Calculated properties

| Compound | Space group | Functional | Volume [Å³ per atom] |
|---|---|---|---|
| Pt$_5$NiGeSi$_2$ | No. 38 | PBEsol | 14.3 |